Simulation summary

Task: estimate the r2SCAN result for Pt2Cu9Au (P4/mmm).
Answer: volume-normalised absorption cross-section of a small spherical particle in water over 400–700 nm 19 μm²/μm³ and volume-normalised absorption cross-section of a small spherical particle in water over 700–1350 nm 3.9 μm²/μm³

Task: estimate the r2SCAN result for CaGe (Cmcm).
Answer: volume-normalised absorption cross-section of a small spherical particle in water over 400–700 nm 9.0 μm²/μm³ and volume-normalised absorption cross-section of a small spherical particle in water over 700–1350 nm 6.4 μm²/μm³

Q: What does r2SCAN give for CaPdSi2 (Cmcm)?
A: The volume-normalised absorption cross-section of a small spherical particle in water over 400–700 nm is 22 μm²/μm³ and the volume-normalised absorption cross-section of a small spherical particle in water over 700–1350 nm is 8.7 μm²/μm³.

Task: estimate the r2SCAN result for HfPtCuGa (F-43m).
Answer: volume-normalised absorption cross-section of a small spherical particle in water over 400–700 nm 14 μm²/μm³ and volume-normalised absorption cross-section of a small spherical particle in water over 700–1350 nm 2.2 μm²/μm³

Task: estimate the r2SCAN result for ZrNb4Ir5 (P4/mmm).
Answer: volume-normalised absorption cross-section of a small spherical particle in water over 400–700 nm 7.9 μm²/μm³ and volume-normalised absorption cross-section of a small spherical particle in water over 700–1350 nm 7.0 μm²/μm³

Task: estimate the r2SCAN result for Ti2VCu (P4/mmm).
Answer: volume-normalised absorption cross-section of a small spherical particle in water over 400–700 nm 13 μm²/μm³ and volume-normalised absorption cross-section of a small spherical particle in water over 700–1350 nm 5.8 μm²/μm³

Task: estimate the r2SCAN result for LaRh6SiAs3 (P-6m2).
Answer: volume-normalised absorption cross-section of a small spherical particle in water over 400–700 nm 12 μm²/μm³ and volume-normalised absorption cross-section of a small spherical particle in water over 700–1350 nm 4.8 μm²/μm³

Q: What does r2SCAN give for MgAu2 (Cmcm)?
A: The volume-normalised absorption cross-section of a small spherical particle in water over 400–700 nm is 33 μm²/μm³ and the volume-normalised absorption cross-section of a small spherical particle in water over 700–1350 nm is 2.4 μm²/μm³.

Q: What does r2SCAN give for CuAgZn4 (P4/mmm)?
A: The volume-normalised absorption cross-section of a small spherical particle in water over 400–700 nm is 12 μm²/μm³ and the volume-normalised absorption cross-section of a small spherical particle in water over 700–1350 nm is 3.6 μm²/μm³.

Task: estimate the r2SCAN result for Y2AuGa (P21/m).
Answer: volume-normalised absorption cross-section of a small spherical particle in water over 400–700 nm 27 μm²/μm³ and volume-normalised absorption cross-section of a small spherical particle in water over 700–1350 nm 6.1 μm²/μm³

Task: estimate the r2SCAN result for Mg4Pt5Al (P4/mmm).
Answer: volume-normalised absorption cross-section of a small spherical particle in water over 400–700 nm 19 μm²/μm³ and volume-normalised absorption cross-section of a small spherical particle in water over 700–1350 nm 4.9 μm²/μm³

Task: estimate the r2SCAN result for Y4CNS2 (P2/m).
Answer: volume-normalised absorption cross-section of a small spherical particle in water over 400–700 nm 11 μm²/μm³ and volume-normalised absorption cross-section of a small spherical particle in water over 700–1350 nm 20 μm²/μm³

Task: estimate the r2SCAN result for Ag6CuSe4 (I-42m).
Answer: volume-normalised absorption cross-section of a small spherical particle in water over 400–700 nm 9.7 μm²/μm³ and volume-normalised absorption cross-section of a small spherical particle in water over 700–1350 nm 11 μm²/μm³

Q: What does r2SCAN give for Y2VRu3 (Cmmm)?
A: The volume-normalised absorption cross-section of a small spherical particle in water over 400–700 nm is 11 μm²/μm³ and the volume-normalised absorption cross-section of a small spherical particle in water over 700–1350 nm is 3.3 μm²/μm³.

Task: estimate the r2SCAN result for Ag3Au8Al2 (P2/m).
Answer: volume-normalised absorption cross-section of a small spherical particle in water over 400–700 nm 26 μm²/μm³ and volume-normalised absorption cross-section of a small spherical particle in water over 700–1350 nm 2.0 μm²/μm³

Task: estimate the r2SCAN result for Rh5Ga2Ge (Pbam).
Answer: volume-normalised absorption cross-section of a small spherical particle in water over 400–700 nm 13 μm²/μm³ and volume-normalised absorption cross-section of a small spherical particle in water over 700–1350 nm 3.8 μm²/μm³

Q: What does r2SCAN give for Sr2Pd3AgGa4 (P-4m2)?
A: The volume-normalised absorption cross-section of a small spherical particle in water over 400–700 nm is 35 μm²/μm³ and the volume-normalised absorption cross-section of a small spherical particle in water over 700–1350 nm is 3.7 μm²/μm³.

Task: estimate the r2SCAN result for AgAl5 (P-3m1).
Answer: volume-normalised absorption cross-section of a small spherical particle in water over 400–700 nm 3.9 μm²/μm³ and volume-normalised absorption cross-section of a small spherical particle in water over 700–1350 nm 1.2 μm²/μm³

Task: estimate the r2SCAN result for Fe5Zn4 (I4/mmm).
Answer: volume-normalised absorption cross-section of a small spherical particle in water over 400–700 nm 20 μm²/μm³ and volume-normalised absorption cross-section of a small spherical particle in water over 700–1350 nm 4.7 μm²/μm³

Task: estimate the r2SCAN result for Rh2SbTe (P-6m2).
Answer: volume-normalised absorption cross-section of a small spherical particle in water over 400–700 nm 24 μm²/μm³ and volume-normalised absorption cross-section of a small spherical particle in water over 700–1350 nm 5.4 μm²/μm³

Q: What does r²SCAN+U give for EuMn7O12 (Im-3)?
A: The volume-normalised absorption cross-section of a small spherical particle in water over 400–700 nm is 12 μm²/μm³ and the volume-normalised absorption cross-section of a small spherical particle in water over 700–1350 nm is 21 μm²/μm³.

Q: What does r2SCAN give for Zr2TcIr (Fm-3m)?
A: The volume-normalised absorption cross-section of a small spherical particle in water over 400–700 nm is 8.8 μm²/μm³ and the volume-normalised absorption cross-section of a small spherical particle in water over 700–1350 nm is 4.3 μm²/μm³.

Q: What does r2SCAN give for CaCu2In (Pmma)?
A: The volume-normalised absorption cross-section of a small spherical particle in water over 400–700 nm is 25 μm²/μm³ and the volume-normalised absorption cross-section of a small spherical particle in water over 700–1350 nm is 4.2 μm²/μm³.

Task: estimate the r2SCAN result for Sc6Ir5Zn (Immm).
Answer: volume-normalised absorption cross-section of a small spherical particle in water over 400–700 nm 22 μm²/μm³ and volume-normalised absorption cross-section of a small spherical particle in water over 700–1350 nm 3.7 μm²/μm³